With MS1, we obtain for Ti$_{3}$CuGa$_{3}$(100) (C2/m) (9.8 Å film) a density of states within about 0.2 eV of the Fermi energy of 0.890 states/eV per atom.
With DFT-PBEsol, we obtain for TiPd$_{2}$In(10$\bar{1}$0) (P6$_{3}$/mmc) (11.4 Å film) a density of states within about 0.2 eV of the Fermi energy of 0.750 states/eV per atom.